Computed values

| formula | theory | energy difference ΔE with respect to the starting configuration [eV] |
|---|---|---|
| ZrO2: monoclinic ZrO2 with 2 N and 3 H added, in charge state +1, structure 5dbeae | r²SCAN | -2.03 |
| Si: the Si(001) surface with 1 Al, 2 O and 1 H added, structure 67bb99 | r²SCAN | 0.25 |
| HfO2: polar orthorhombic HfO2 with 1 N, 1 Ti and 1 H added, and 1 Hf and 2 O removed, in charge state +2, structure b661fc | r²SCAN | -1.29 |
| CdTe: CdTe with 1 As and 3 Se added, and 3 Te removed, in charge state +1, structure f78047 | PBEsol | 0.59 |